{"formula": "indium sulphide", "sg": "Cm, #8", "xc": "HSE06", "theoretical monolayer energy gap [eV]": 2.26}
{"formula": "IrICl2", "sg": "P-1, #2", "xc": "HSE06", "theoretical monolayer energy gap [eV]": 2.84}